Simulation summary

PBE gives V2Te3 [R-3] (on the lattice of Cr2Te3) an electronic DOS in a window of about ±0.2 eV centered on the Fermi energy of 0.990 states/eV per atom, a spin polarisation near the Fermi level of 91.20 % and a largest local spin magnetic moment μ_spin of 2.064 Bohr magnetons.
r2SCAN gives Sb2MnFeO6 [R3] an electronic DOS in a window of about ±0.2 eV centered on the Fermi energy of 0.296 states/eV per atom, a spin polarisation near the Fermi level of -100 % and a largest local spin magnetic moment μ_spin of 3.890 Bohr magnetons.
PBE gives Ru3Co5 [Pmm2] an electronic DOS in a window of about ±0.2 eV centered on the Fermi energy of 1.482 states/eV per atom.
PBE predicts that WNb6 [Fmmm] (uniaxial [100] strain of +2.4%) has an electronic DOS in a window of about ±0.2 eV centered on the Fermi energy of 1.130 states/eV per atom.
PBE predicts that bismuth nickel oxide (BiNiO3) [P4mm] has an electronic DOS in a window of about ±0.2 eV centered on the Fermi energy of 0.342 states/eV per atom.
PBE predicts that Hf3Zr2N5 [R-3m] (biaxially strained by -1% in the (0001) plane) has an electronic DOS in a window of about ±0.2 eV centered on the Fermi energy of 0.332 states/eV per atom, a strain energy of 3.291 meV per atom and a mean in-plane stress σ_∥ (positive = tensile) of -4.542 GPa.
r2SCAN predicts that WNbS2Te2 [P-6m2] has an electronic DOS in a window of about ±0.2 eV centered on the Fermi energy of 0.666 states/eV per atom.
PBE gives PdAu2In3 [R3m] (at 2 GPa) an electronic DOS in a window of about ±0.2 eV centered on the Fermi energy of 0.410 states/eV per atom.
RPBE gives CaHfAg2Sn4 [P4/mmm] an electronic DOS in a window of about ±0.2 eV centered on the Fermi energy of 0.413 states/eV per atom.
LDA predicts that a free-standing 2D crystal of MoReSe4 has an electronic DOS in a window of about ±0.2 eV centered on the Fermi energy of 0.412 states/eV per atom.
WC gives C15 ScAl2 [Fd-3m] an electronic DOS in a window of about ±0.2 eV centered on the Fermi energy of 0.605 states/eV per atom.
PBEsol gives IrRh2Co3 [Cm] (+6.75% [010]/[001] shear strain) an electronic DOS in a window of about ±0.2 eV centered on the Fermi energy of 1.361 states/eV per atom, a spin polarisation near the Fermi level of 7.01 %, a largest local spin magnetic moment μ_spin of 1.592 Bohr magnetons, a strain energy of 21.87 meV per atom and a shear component of the stress tensor of 8.341 GPa.
PBEsol predicts that Mo6PtAl [Pm-3] (uniaxial [111] strain of +1.5%) has an electronic DOS in a window of about ±0.2 eV centered on the Fermi energy of 0.532 states/eV per atom, a strain energy of 2.649 meV per atom and a longitudinal stress in uniaxial tension (+) or compression (−) of 3.910 GPa.
LDA gives PbNi2O3 [Cmmm] (at 2 GPa) an electronic DOS in a window of about ±0.2 eV centered on the Fermi energy of 0.663 states/eV per atom, a spin polarisation near the Fermi level of -22.04 % and a largest local spin magnetic moment μ_spin of 0.173 Bohr magnetons.
PBEsol gives dimanganese phosphide (Mn2P) [P-62m] (without spin polarization) an electronic DOS in a window of about ±0.2 eV centered on the Fermi energy of 1.120 states/eV per atom.
PBE predicts that WMoN2 [P-3m1] (biaxially strained by +1.6% in the (10-10) plane) has an electronic DOS in a window of about ±0.2 eV centered on the Fermi energy of 0.479 states/eV per atom, a mean magnitude of the group velocity on the Fermi surface of 6.922 10⁵ m/s, a strain energy of 11.86 meV per atom and a mean in-plane stress σ_∥ (positive = tensile) of 11.60 GPa.
r2SCAN+rVV10 predicts that TiPb2S4Se2 [P-3m1] (using the TiSn2S4Se2 cell parameters) has an electronic DOS in a window of about ±0.2 eV centered on the Fermi energy of 0.396 states/eV per atom.
LDA gives a free-standing 2D crystal of Zr2HfSnTe8 (remark: doubtful) an electronic DOS in a window of about ±0.2 eV centered on the Fermi energy of 0.330 states/eV per atom.
r2SCAN gives MnOsSn [P63/mmc] an electronic DOS in a window of about ±0.2 eV centered on the Fermi energy of 0.533 states/eV per atom, a spin polarisation near the Fermi level of 33.47 % and a largest local spin magnetic moment μ_spin of 3.743 Bohr magnetons.
PBE predicts that TiMoC [R3m] has an electronic DOS in a window of about ±0.2 eV centered on the Fermi energy of 0.738 states/eV per atom, a mean magnitude of the group velocity on the Fermi surface of 2.553 10⁵ m/s, a Drude plasma energy ħω_p averaged over directions of 3.317 eV, an intraband plasma frequency ω_p (E ∥ ab) of 3.219 eV, a free-carrier plasma energy in the c direction of 3.505 eV and a (ρλ)_avg over directions of 13.67 10⁻¹⁶ Ω m².
PBE predicts that CaZn5 [P6/mmm] has an electronic DOS in a window of about ±0.2 eV centered on the Fermi energy of 0.371 states/eV per atom.
LDA gives WVSe2Te2 [P3m1] (on the lattice of WMoSe2Te2) (remark: doubtful) an electronic DOS in a window of about ±0.2 eV centered on the Fermi energy of 0.369 states/eV per atom and a spin polarisation near the Fermi level of -16.08 %.
PBEsol gives half-Heusler NbCoSb [F-43m] (biaxially strained by +1.6% in the (001) plane) (remark: doubtful: the average over energy may be far from the value at the Fermi level itself, and can even change the other way) an electronic DOS in a window of about ±0.2 eV centered on the Fermi energy of 1.569 states/eV per atom.
LDA gives Sn4Si3C [P3m1] an electronic DOS in a window of about ±0.2 eV centered on the Fermi energy of 0.281 states/eV per atom.